Computed values

r²SCAN run on β-Si3N4 (P63/m), interstitial C, net spin 1 μB at charge +3 and 0 μB at charge +2, in a metastable form at charge +2 (remark: such energies were too low in their lab check) finished: Eem for electron capture at q = +3 (vertical, if radiative) = 3.40 eV, vertical optical transition energy for hole ionization at q = +3 = 1.59 eV